Simulation summary

Al$_4$Sb$_3$As (#215)
functional: B3PW91
remark: doubtful: it includes the strain energy of another functional's geometry
mixing enthalpy with respect to F-43m AlSb and F-43m AlAs: 27.57 meV per atom

Al$_2$SbAs (#115)
functional: PET-OMAD-S (machine-learned potential)
mixing enthalpy with respect to F-43m AlSb and F-43m AlAs: 25.79 meV per atom